Computed values

C on As's site in Sr3Mg2Cu2As4 (P-3m1) (site 2d at 1/3 2/3 0.61) was studied in r2SCAN with HSE06 band edges, where its acceptor ionization energy (0/−) equals 0.02 eV and its (0/−) acceptor level below the conduction band equals 0.98 eV.